Task: estimate the r²SCAN result for tetragonal BaHfSb2S2 [P4mm].
Answer: density 6.686 g/cm³, mean distance to the nearest neighbour 2.795 Å, lattice constant a 4.113 Å, lattice constant c 9.152 Å and mean distance from the Ba site to its 5 nearest neighbours 3.086 Å

Task: estimate the r²SCAN result for monoclinic Y2SnSiO7 [Cm].
Answer: density 4.602 g/cm³, mean distance to the nearest neighbour 1.844 Å, lattice constant a 6.787 Å, lattice constant b 9.254 Å, lattice constant c 5.108 Å and β of the conventional cell 100.8 °

Task: estimate the GGA-PBE result for LaNi2GaSi [I4mm].
Answer: density 6.816 g/cm³, mean distance to the nearest neighbour 2.509 Å, lattice constant a 4.175 Å, lattice constant c 9.901 Å and mean distance from the Ga site to its 5 nearest neighbours 2.483 Å

Task: estimate the PBE+D3(BJ) result for monoclinic SnPtS4 [P2/m].
Answer: density 6.112 g/cm³, mean distance to the nearest neighbour 2.428 Å, lattice constant a 5.296 Å, lattice constant b 3.628 Å, lattice constant c 6.251 Å and β of the conventional cell 90.77 °

Q: What does GGA-PBE give for tetragonal Bi2TiAlO6 [P4/mmm]?
A: The density is 8.296 g/cm³, the mean distance to the nearest neighbour is 2.074 Å, the lattice constant a is 3.895 Å, the lattice constant c is 7.768 Å and the mean distance from the Bi site to its 12 nearest neighbours is 2.753 Å.

Measurements on PbZrO3 (Pbam) find a density of 8.3 g/cm³.
Q: What does r²SCAN give for tetragonal PbZrO3 [P4mm] (remark: doubtful)?
A: The density is 7.857 g/cm³ and the lattice constant c is 4.277 Å.

In the lab, TaC (cubic, Fm-3m) shows a density of 14.5 g/cm³ (293 K).
Q: What does GGA-PBEsol give for TaC [P63/mmc] (started as wurtzite)?
A: The density is 12.45 g/cm³, the mean distance to the nearest neighbour is 2.129 Å, the lattice constant a is 3.688 Å, the lattice constant c is 4.370 Å and the shortest distance from Ta to another atom is 2.129 Å.

Q: What does rev-vdW-DF2 give for hexagonal In2SbBr [P-6m2]?
A: The density is 5.245 g/cm³, the mean distance to the nearest neighbour is 2.901 Å, the lattice constant a is 3.866 Å, the lattice constant c is 21.09 Å and the mean distance from the Sb site to its 3 nearest neighbours is 2.932 Å.

Q: What does GGA-PBEsol give for trigonal Sn6S5Se [P-3m1]?
A: The density is 5.470 g/cm³, the mean distance to the nearest neighbour is 2.880 Å, the lattice constant a is 4.084 Å, the lattice constant c is 20.00 Å and the mean distance from the Sn site to its 6 nearest neighbours is 2.888 Å.

Task: estimate the GGA-PBEsol result for cubic Rb4ZrSe4 [P-43m] (-1% (110) biaxial strain).
Answer: density 3.787 g/cm³, mean distance to the nearest neighbour 2.939 Å, shortest distance from Zr to its first shell of neighbours 2.525 Å, longest distance from Zr to its first shell of neighbours 2.526 Å and strain normal to the (110) plane 0.909 %

Measurements on ZrS2 (P-3m1) find a density of 3.87 g/cm³ (C6 (CdI2 type), 298 K) and a = 3.68, c = 5.85 Å (CdI2 type).
Q: What does PBE+D3(BJ) give for trigonal ZrS2 [P-3m1]?
A: The density is 3.946 g/cm³, the mean distance to the nearest neighbour is 2.557 Å, the lattice constant a is 3.634 Å, the lattice constant c is 5.716 Å and the shortest distance from Zr to another atom is 2.557 Å.

Task: estimate the rev-vdW-DF2 result for orthorhombic Sr2Zr2Se3Te3 [Amm2].
Answer: density 5.322 g/cm³, mean distance to the nearest neighbour 2.878 Å, lattice constant a 6.438 Å, lattice constant b 7.125 Å, lattice constant c 13.29 Å and mean distance from the Sr site to its 2 nearest neighbours 3.371 Å